PBE+D3 run on γ-silicon nitride [Fd-3m] finished: total-energy difference E − E_P63/m = 81.73 meV atom⁻¹